Computed values

compound  system  functional  remark  result
α-cristobalite SiO2(101) with 4.9 single silanols per nm²  etch step (*O)2(*S)SiF + CH3F(g) → (*O)2SiF2 + *S(CH3) (CH3F breaking the Si-S back bond; S in place of one of the site's O neighbours), 1.63 nm² cell  transition-state theory on r2SCAN+rVV10  this method missed its lab check on barriers  log10 of the rate of crossing the barrier in s⁻¹ (from the gas at 1 Torr, per free site, 25 °C) -22.2; log10 of the rate of crossing the barrier in s⁻¹ (from the gas at 1 Torr, per free site, 250 °C) -12.0; log10 of the rate of crossing the barrier in s⁻¹ (from the gas at 1 Torr, per free site, 600 °C) -6.3; log10 of the rate constant of crossing the barrier in s⁻¹ (from the adsorbed state, 25 °C) -18.9; log10 of the rate constant of crossing the barrier in s⁻¹ (from the adsorbed state, 250 °C) -6.2; log10 of the rate constant of crossing the barrier in s⁻¹ (from the adsorbed state, 600 °C) 0.6
stepped silicon (001)-(2×1) surface, rebonded SB edge structure, all other surface sites capped by H  reaction SiH4(g) → SiH3* + H* (dissociative adsorption) at two neighbouring rebonded atoms at a step's foot (bare Si and bare Si), 4.73 nm² cell  transition-state theory on r2SCAN+rVV10  this method missed its lab check on barriers  log10 of the rate of crossing the barrier in s⁻¹ (from the gas at 1 Torr, per free site, 400 °C) 4.4; log10 of the rate of crossing the barrier in s⁻¹ (from the gas at 1 Torr, per free site, 600 °C) 4.4; log10 of the rate of crossing the barrier in s⁻¹ (from the gas at 1 Torr, per free site, 800 °C) 4.4; log10 of the rate of crossing the barrier in s⁻¹ (from the gas at 1 Torr, per free site, 1000 °C) 4.4; log10 of the rate constant of crossing the barrier in s⁻¹ (from the adsorbed state, 400 °C) 11.1